According to r²SCAN+rVV10, tBuCOOH adsorbed on TiN(111), with a full layer of O in the places of the next N (coverage 1.08 per nm², reacted: split into C5H9O2 (on Ti) and H (on O), 1 O-H bond opened) (remark: not checked against measurements; an idealized termination; other products may be lower) has a reactive chemisorption energy, gas-phase reference (negative = exothermic) of -1.41 eV. According to r²SCAN+rVV10, B2H6 on the hydroxylated (-111) facet of monoclinic-phase ZrO2 bearing 4.5 bridging OH nm⁻² (coverage 0.75 per nm², reacted: 1 of its B on 1 O, 1 of its H on 1 Zr, 1 of its B on 1 Zr, rearranged, and in the adsorbate 1 B-H bond opened, and in the surface 1 Zr-O bond opened and 1 Zr-O bond formed) (remark: not checked against measurements; other products may be lower) has a reactive chemisorption energy, gas-phase reference (negative = exothermic) of -1.25 eV. At the RPBE-D3//r²SCAN+rVV10 level, HBr adsorbate on a clean bixbyite Y2O3(111) slab (coverage 0.52 per nm², reacted: split into Br (on Y) and H (on O), 1 Br-H bond opened) (remark: not checked against measurements; other products may be lower) shows a reactive chemisorption energy, gas-phase reference (negative = exothermic) of -3.20 eV. At the rev-vdW-DF2//r²SCAN+rVV10 level, MoF6 on clean α-Al2O3(0001) (coverage 0.73 per nm², reacted: split into MoF4 (on Al and O) and 2 × F (on Al), 2 Mo-F bonds opened) (remark: not checked against measurements; other products may be lower) shows a reactive chemisorption energy, gas-phase reference (negative = exothermic) of -3.68 eV. According to r²SCAN+rVV10, CO2 on an a-SiO2 surface with an OH density of 4.1 nm⁻² (coverage 0.69 per nm², reacted: its C on 1 O, 1 of its O on 1 Si, inserted into a surface bond, and in the surface 1 Si-O bond opened) (remark: this method missed its lab check; one small patch, and a learned potential made the glass; the surface is metastable, as it has a lower form; other products may be lower) has a reactive chemisorption energy, gas-phase reference (negative = exothermic) of -0.48 eV. According to HSE06-D3//r²SCAN+rVV10, SiH3(NMe2) adsorbed on fluorinated monoclinic HfO2(001), with 7.6 bridging F per nm² (coverage 0.95 per nm², reacted: split into SiC2H8N (on Hf and O) and H (on Hf), 1 Si-H bond opened) (remark: not checked against measurements; one of several forms of this termination; the surface is metastable, as it has a lower form; other products may be lower) has a reactive chemisorption energy, gas-phase reference (negative = exothermic) of -1.39 eV. At the ωB97M-V//r²SCAN+rVV10 level, trifluoroacetylacetone (enol) adsorbed on Si(100)-(2×1), with one OH and one H on each dimer, and every OH on the same side of the row (coverage 0.85 per nm², reacted: 1 of its O on 1 Si, 1 of its C on 1 Si, inserted into a surface bond, and in the surface 1 Si-Si bond opened) (remark: not checked against measurements; other products may be lower) shows a reactive chemisorption energy, gas-phase reference (negative = exothermic) of -1.44 eV. According to HSE06-D3//r²SCAN+rVV10, hexafluoroacetylacetone (enol) adsorbed on Si0.5Ge0.5(100), with OH on each dimer's Si and H on its Ge, on alternate sides of the row (coverage 0.82 per nm², reacted: 1 of its O on 1 Si, 1 of its C on 1 Ge, inserted into a surface bond, and in the surface 1 Ge-Si bond opened) (remark: not checked against measurements; one random arrangement of the alloy; other products may be lower) has a reactive chemisorption energy, gas-phase reference (negative = exothermic) of -1.29 eV. At the RPBE level, SiH3Cl adsorbed on Ir(111), with a quarter layer of O in fcc hollows (2×2) (coverage 0.98 per nm², reacted: split into SiCl (on Ir and O), 2 × H (on Ir) and OH (with O from the surface, unbound), 3 Si-H bonds opened) (remark: not checked against measurements; other products may be lower) shows a reactive chemisorption energy, gas-phase reference (negative = exothermic) of -3.31 eV. According to rev-vdW-DF2, SOCl2 adsorbed on bare Mo(110) (coverage 0.89 per nm², reacted: split into S (on Mo), O (on Mo) and 2 × Cl (on Mo), 1 S-O and 2 S-Cl bonds opened) (remark: the same calculation in r2SCAN+rVV10 missed its lab check) has a reactive chemisorption energy, gas-phase reference (negative = exothermic) of -11.25 eV. At the ωB97M-V//r²SCAN+rVV10 level, adsorbed XeF2 on bare amorphous InGaZnO4 (coverage 0.86 per nm², reacted: split into Xe (on Zn) and 2 × F (on Ga), 2 Xe-F bonds opened) (remark: not checked against measurements; one small patch, and a learned potential made the glass; other products may be lower) shows a reactive chemisorption energy, gas-phase reference (negative = exothermic) of -3.23 eV. At the rev-vdW-DF2//r²SCAN+rVV10 level, B2H6 adsorbed on bare AlN(10-10) (coverage 1.08 per nm², reacted: 1 of its B on 1 N, 1 of its B on 1 Al, rearranged, and in the adsorbate 1 B-H bond opened) (remark: not checked against measurements; other products may be lower) shows a reactive chemisorption energy, gas-phase reference (negative = exothermic) of -2.35 eV. According to r²SCAN+rVV10, PCl3 on an initially clean TiO2(101) surface, anatase polymorph (coverage 0.86 per nm², reacted: split into PCl2 (on O and Ti) and Cl (on Ti), 1 P-Cl bond opened) (remark: not checked against measurements; other products may be lower) has a reactive chemisorption energy, gas-phase reference (negative = exothermic) of -1.89 eV. According to HSE06-D3//r²SCAN+rVV10, MeCHO adsorbed on amorphous Si3N4 with 4.3 NH2 and 4.3 NH per nm² (coverage 0.86 per nm², reacted: its O on 1 Si, 1 of its C on 1 N, inserted into a surface bond, and in the surface 1 Si-N bond opened) (remark: not checked against measurements; one small patch, and a learned potential made the glass; the surface is metastable, as it has a lower form; other products may be lower) has a reactive chemisorption energy, gas-phase reference (negative = exothermic) of -1.63 eV. At the rev-vdW-DF2//r²SCAN+rVV10 level, RuO4 adsorbed on bare InP(110) (coverage 0.68 per nm², reacted: split into RuO3 (on In and P) and O (on In and P), 1 Ru-O bond opened) (remark: the same calculation in r2SCAN+rVV10 missed its lab check; other products may be lower) shows a reactive chemisorption energy, gas-phase reference (negative = exothermic) of -3.61 eV. At the vdW-DF2 level, AlHMe2 adsorbed on Ru(0001), with a quarter layer of O in hcp hollows (2×2) (coverage 0.99 per nm², reacted: split into AlCH4 (on O and Ru) and CH3 (on Ru), 1 Al-C bond opened) (remark: not checked against measurements; counts from the monomer, though the vapour can be largely dimers; other products may be lower) shows a reactive chemisorption energy, gas-phase reference (negative = exothermic) of -1.61 eV. According to RPBE-D3//r²SCAN+rVV10, HBr adsorbed on the clean GaN(10-10) surface (coverage 1.01 per nm², reacted: split into Br (on Ga) and H (on N), 1 Br-H bond opened) (remark: not checked against measurements; other products may be lower) has a reactive chemisorption energy, gas-phase reference (negative = exothermic) of -3.05 eV. According to vdW-DF2, SiMeCl3 adsorbed on bare NiSi(010), in the setting Pnma, whose b is the shortest axis (coverage 0.89 per nm², reacted: split into SiCH3Cl2 (on Ni and Si) and Cl (on Si), 1 Si-Cl bond opened) (remark: not checked against measurements; the thin slab distorts; the surface is metastable, as it has a lower form; other products may be lower) has a reactive chemisorption energy, gas-phase reference (negative = exothermic) of -1.16 eV. At the r²SCAN+rVV10 level, HfCp(NMe2)3 adsorbed on bare RuO2(110) (coverage 0.85 per nm², reacted: its Hf on 3 O and 1 Ru, 2 of its N on 1 Ru, rearranged, and in the adsorbate 5 Hf-C bonds opened and 1 C-N bond formed) (remark: this method missed its lab check; the slab's magnetism is unchecked; the slab's magnetism is probably much exaggerated; other products may be lower) shows a reactive chemisorption energy, gas-phase reference (negative = exothermic) of -4.91 eV. According to vdW-DF2, MgCp2 adsorbed on bare Co(0001) (coverage 1.19 per nm², reacted: split into MgC5H5 (on Co) and C5H5 (on Co), 5 Mg-C bonds opened) (remark: the same calculation in r2SCAN+rVV10 missed its lab check; other products may be lower) has a reactive chemisorption energy, gas-phase reference (negative = exothermic) of -1.18 eV.